Computed values

GdB5C (P4mm), on the lattice of LaB5C by GGA-PBE -> computed electronic band gap 0.00 eV